Calculations on Ca2AlWO6 [P21/c] with r2SCAN+U yield a bulk over shear modulus of 2.06, a longitudinal sound speed of 7.29 km/s, a transverse sound speed of 3.96 km/s, a mean sound speed of 4.41 km/s, a Debye temperature of 591 K and a minimum lattice thermal conductivity of 1.7 W/(m K).
With r2SCAN+U, we obtain for TiScO3 [R-3, rhombohedral] a bulk over shear modulus of 3.37, a longitudinal sound speed of 8.07 km/s, a transverse sound speed of 3.72 km/s, a mean sound speed of 4.19 km/s, a Debye temperature of 558 K and a minimum lattice thermal conductivity of 1.7 W/(m K).